1. 4H-SiC (P63mc), P on C's site next to vanadium (V, which isn't a vacancy) on Si's site, 4H polytype, charge +2, C3v symmetry, atom: the defect's P, with 3 Si and 1 V as neighbours: HSE06 at r2SCAN's lattice single-atom (Einstein) wavenumber (stiffest axis, with all other atoms held) 445 cm-1
2. polar orthorhombic hafnium dioxide (Pca2₁), C-C pair (C(O)–C(O)), charge -1, at a 4-fold site of O, C1 symmetry, atom: the other of the defect's two C, with 1 C, 4 Hf and 1 O as neighbours: r²SCAN single-atom (Einstein) wavenumber (stiffest axis, with all other atoms held) 818 cm-1, single-atom (Einstein) wavenumber (middle axis, with all other atoms held) 701 cm-1, single-atom (Einstein) wavenumber (softest axis, with all other atoms held) 469 cm-1
3. m-zirconium oxide, Hf-Si pair (Hf(Zr)–Si(Zr)), charge 0, C1 symmetry, atom: the defect's Si, with 4 O as neighbours: r²SCAN (remark: the structure may be metastable in r2SCAN) single-atom (Einstein) wavenumber (stiffest axis, with all other atoms held) 634 cm-1, single-atom (Einstein) wavenumber (middle axis, with all other atoms held) 618 cm-1, single-atom (Einstein) wavenumber (softest axis, with all other atoms held) 513 cm-1
4. aluminium nitride, vacancy-H pair (Va(Al)–Hᵢ), charge -1, C1 but nearly Cs symmetry, atom: the defect's H, with 1 N as neighbours: r²SCAN single-atom (Einstein) wavenumber (stiffest axis, with all other atoms held) 3167 cm-1, single-atom (Einstein) wavenumber (middle axis, with all other atoms held) 984 cm-1, single-atom (Einstein) wavenumber (softest axis, with all other atoms held) 900 cm-1
5. hexagonal lanthanum(III) oxide, Al-H pair (Al(La)–Hᵢ), charge +1, C1 but nearly Cs symmetry, atom: the defect's H, with 1 O and 3 La as neighbours: r²SCAN single-atom (Einstein) wavenumber (stiffest axis, with all other atoms held) 3476 cm-1, single-atom (Einstein) wavenumber (middle axis, with all other atoms held) 790 cm-1, single-atom (Einstein) wavenumber (softest axis, with all other atoms held) 614 cm-1
6. carbon (Fd-3m), Al-B pair (Al(C)–B(C)), charge +1, nearly C3v symmetry, atom: the defect's B, with 3 C and 1 Al as neighbours: r²SCAN single-atom (Einstein) wavenumber (stiffest axis, with all other atoms held) 1022 cm-1, single-atom (Einstein) wavenumber (middle axis, with all other atoms held) 1011 cm-1, single-atom (Einstein) wavenumber (softest axis, with all other atoms held) 881 cm-1
7. boron nitride (F-43m), B self-interstitial, charge +3, Td symmetry, atom: the defect's B, with 4 N and 6 B as neighbours: HSE06 at r2SCAN's lattice single-atom (Einstein) wavenumber (stiffest axis, with all other atoms held) 832 cm-1